Calculated properties

According to SevenNet-l3i5 (machine-learned potential), Nb2MoCo (P4/mmm, tetragonal) (remark: without LO-TO splitting) has a highest zone-center phonon frequency of 217 cm⁻¹.
According to PET-OMat-S (machine-learned potential), AgCu2Bi (Pmmn, orthorhombic) has a bulk modulus of 75 GPa.